When Ga2SnO3 in P-1, triclinic is calculated with r2SCAN+rVV10, the formation energy from the elements is -1.7 eV per atom.